Computed values

Task: estimate the AM05 result for the neutral point defect Ga_i in Y3TiGa12 in P4/mmm (32 atoms per supercell, pure elements as reference) (remark: doubtful: it includes the strain energy of another functional's geometry).
Answer: formation energy 0.39 eV

Q: What does BEEF-vdW give for a neutral C interstitial in SrIr2GaSn in P4/nmm (30-atom cell, from the pure elements) (remark: doubtful: it includes the strain energy of another functional's geometry)?
A: The formation energy is 2.31 eV.

Q: What does HSE06+D3(BJ) give for a neutral Ta-on-Se antisite (next to 1 Sn and 2 Ta) in HfTa2SnSe8 in P2/m (36-atom cell, from the pure elements) (remark: doubtful: it includes the strain energy of another functional's geometry)?
A: The formation energy is 2.44 eV.

Q: What does HSE06 give for the neutral point defect Vac_B (site 1 of 5) in InB5N4As2 in Cm (36 atoms per supercell, pure elements as reference) (remark: doubtful: it includes the strain energy of another functional's geometry)?
A: The formation energy is 1.31 eV.

Task: estimate the PBEsol result for the neutral point defect Vac_Zn (site 1 of 2) in Ag12Zn3Al in P4/mmm (32 atoms per supercell, pure elements as reference).
Answer: formation energy 0.92 eV

Task: estimate the HSE06 result for a neutral P vacancy (site 2 of 3) in In6Al2N5P3 in Cm (32-atom cell, from the pure elements) (remark: doubtful: it includes the strain energy of another functional's geometry).
Answer: formation energy 1.55 eV

Q: What does r²SCAN give for the neutral point defect Vac_Ir in TaIr2Cu in I4/mmm (32 atoms per supercell, pure elements as reference)?
A: The formation energy is 2.58 eV.

Q: What does PBEsol give for the neutral point defect Al_i in Ga4Al3As7 in R3 (42 atoms per supercell, pure elements as reference) (remark: doubtful)?
A: The formation energy is 2.81 eV.

Q: What does HSE06 give for the neutral point defect Vac_Sb (site 1 of 6) in Ga6AlAsSb6 in R3m (42 atoms per supercell, pure elements as reference) (remark: doubtful: it includes the strain energy of another functional's geometry)?
A: The formation energy is 3.39 eV.

Q: What does PET-MAD-S 1.6 (machine-learned potential) give for a neutral Pt vacancy (next to 8 Pt and 4 W) in WPt6Ag in P4/mmm (32-atom cell, from the pure elements)?
A: The formation energy is 1.39 eV.

Task: estimate the PET-MAD-S 1.6 (machine-learned potential) result for the neutral point defect Vac_N (site 3 of 6) in Hf2TaNb3N6 in P3m1 (48 atoms per supercell, pure elements as reference).
Answer: formation energy 2.81 eV

Q: What does rVV10 give for the neutral point defect Vac_Se (site 3 of 5) in HfPt4Se10 in P-3m1 (45 atoms per supercell, pure elements as reference)?
A: The formation energy is 1.66 eV.

Q: What does r²SCAN give for the neutral point defect Pd_Sc in Sc3Pd2Al3Si in P31m (54 atoms per supercell, pure elements as reference)?
A: The formation energy is 0.78 eV.

Q: What does HSE06 give for the neutral point defect Vac_Rh (site 4 of 4) in Rh7In3 in P-1 (30-atom supercell, In-rich conditions) (remark: doubtful: it includes the strain energy of another functional's geometry)?
A: The formation energy is 1.08 eV.

Task: estimate the PET-OMat-S (machine-learned potential) result for the neutral point defect Vac_Ni in MnNi2Zn in Fm-3m (32 atoms per supercell, pure elements as reference).
Answer: formation energy 1.09 eV

Task: estimate the PBEsol result for a neutral W vacancy in A15 W3Si in Pm-3n (32-atom cell, Si-rich).
Answer: formation energy 1.70 eV

Q: What does MS1 give for the neutral point defect Te_i in Zn5SSe2Te2 in Cm (30 atoms per supercell, pure elements as reference) (remark: doubtful: it includes the strain energy of another functional's geometry)?
A: The formation energy is 2.69 eV.

Task: estimate the optB88-vdW result for the neutral point defect Cu_i in B6P5Sb in Cm (48 atoms per supercell, pure elements as reference) (remark: doubtful: it includes the strain energy of another functional's geometry).
Answer: formation energy 4.44 eV

Task: estimate the LDA result for the neutral point defect Vac_C (site 1 of 2) in GeSi11C2 in Cm (28 atoms per supercell, pure elements as reference) (remark: doubtful: it includes the strain energy of another functional's geometry).
Answer: formation energy 0.64 eV

Task: estimate the TM result for the neutral point defect Vac_Pt (site 2 of 2) in Ta5RhPt4 in P4/mmm (40 atoms per supercell, pure elements as reference) (remark: doubtful: it includes the strain energy of another functional's geometry).
Answer: formation energy 4.04 eV

Task: estimate the mBEEF result for the neutral point defect Ca_i in Ca2AlO4 in I4/mmm (35 atoms per supercell, pure elements as reference) (remark: doubtful: it includes the strain energy of another functional's geometry).
Answer: formation energy -3.31 eV

Q: What does r2SCAN+D3(BJ)-ATM give for the neutral point defect Br_Cl in Cs4HClBr2 in P2/m (32 atoms per supercell, pure elements as reference)?
A: The formation energy is 0.33 eV.

Q: What does r2SCAN+D3(BJ) give for the neutral point defect Vac_Ga (site 2 of 2) in InGa3Al2N6 in P2 (24 atoms per supercell, pure elements as reference) (remark: doubtful: it includes the strain energy of another functional's geometry)?
A: The formation energy is 7.33 eV.

Task: estimate the HSE06 result for the neutral point defect Vac_Ba in Ba2Pd6SiP in R-3m (30 atoms per supercell, pure elements as reference) (remark: doubtful: it includes the strain energy of another functional's geometry).
Answer: formation energy 3.38 eV

Task: estimate the PET-OMAD-S (machine-learned potential) result for the neutral point defect Te_i in TiSn3S4Te4 in C2/m (36 atoms per supercell, pure elements as reference).
Answer: formation energy 1.03 eV

Task: estimate the HSE06 result for the neutral point defect Vac_Ni (site 2 of 2) in PtNi6Ge in P-6m2 (24 atoms per supercell, pure elements as reference) (remark: doubtful: it includes the strain energy of another functional's geometry).
Answer: formation energy 0.82 eV

Task: estimate the PBEsol result for the neutral point defect Vac_Sr (16-fold site) in Sr3Au9Ag2 in C2/m (28 atoms per supercell, pure elements as reference).
Answer: formation energy 3.89 eV

Q: What does HSE06+D3(BJ) give for a neutral Ti vacancy in TiTe2 in R-3m (36-atom cell, Ti-rich) (remark: doubtful: it includes the strain energy of another functional's geometry)?
A: The formation energy is 4.40 eV.

Q: What does optPBE-vdW give for the neutral point defect Vac_Cs in CsAgF3 in Cmmm (30 atoms per supercell, pure elements as reference) (remark: doubtful: it includes the strain energy of another functional's geometry)?
A: The formation energy is 5.42 eV.

Q: What does PET-OMat-S (machine-learned potential) give for a neutral Ag-on-Cs antisite in Cs2LuAgCl6 in Fm-3m (40-atom cell, from the pure elements)?
A: The formation energy is 3.96 eV.

Q: What does AM05 give for a neutral Pt vacancy (next to 4 Pd, 6 Pt and 2 Zn) in Pt5Pd2Zn in C2/m (32-atom cell, from the pure elements) (remark: doubtful: it includes the strain energy of another functional's geometry)?
A: The formation energy is 2.14 eV.

Task: estimate the r²SCAN result for the neutral point defect Vac_As (site 2 of 4) in In4GaAs4Sb in Imm2 (30 atoms per supercell, pure elements as reference).
Answer: formation energy 2.87 eV